DFT results

FeIr2Ge [Fm-3m] / LDA (VWN) / total magnetic moment per atom: 0.91 μB per atom
Cs2RbFeF6 [I4/m, #87], collinear AFM, moments changing sign from one (101) plane to the next / r2SCAN / total magnetic moment per atom: 0.00 μB per atom
KFeF6 [R-3, #148] / r2SCAN+SOC / total magnetic moment per atom: 0.37 μB per atom
Sr2NiO3Br [P4/nmm, #129] / HSE06 / total magnetic moment per atom: 0.14 μB per atom